Computed values

1. hydroxylated α-cristobalite SiO2(101) (single silanols, 4.9 OH/nm²), band of the Si-O stretch of OH bonded to Si (mixed with the motion of the slab's own bonds; 2 modes per cell) at the reacting site after the step O-H* + HfBr4 → O-HfBr3* + HBr, simulation cell of 1.6 nm²: PBEsol (remark: not checked against measurements; the product may have lower forms; rough, from few k-points) per-cell infrared absorption intensity summed over x and y in the surface plane 83 km/mol
2. hydrogen-terminated silicon (100)-(2×1) with one hydrogen atom at each end of every dimer, band of the bend of SiH bonded to three Si (10 modes per cell) at the reacting site before the step Si-H* + MoCl5 → Si-MoCl4* + HCl, simulation cell of 1.2 nm²: PBEsol (remark: not checked against measurements; rough, from few k-points) per-cell infrared absorption intensity summed over x and y in the surface plane 2900 km/mol